First-principles data

Within r2SCAN+rVV10, CsHf2Ta5Bi (P4/nmm) is found to have an incompressibility of 46 GPa.

TbCu₂Al (Fm3̄m, no. 225) was studied in GGA-PBEsol, where its formation enthalpy equals -0.35 eV atom⁻¹.

Ni4Zn3Ga (I4/mmm) was studied in GGA-PBEsol, where its net magnetization equals 0.00 μB per atom.

Within r²SCAN, NiAg₂₇Al₄ (Pm3̄m, no. 221) is found to have an average volume per atom of 16.8 Å3/atom.

Within r²SCAN, a neutral selenium-site vacancy in BaPdSe (Cmcm, no. 63) is found to have a change in net spin moment caused by a single vacancy of 0.00 μB.

Within HSE06+D3, AgBe₂InTe₄ (I4̄2m, no. 121) is found to have a net magnetization of 0.00 μB per atom.

CaBe₂Te₂ (R3̄m, no. 166) was studied in r2SCAN+rVV10, where its net magnetization equals 0.00 μB per atom.

InSnBr₄ (C2/m, no. 12) was studied in r²SCAN, where its ε∞ (r2SCAN) equals 4.26.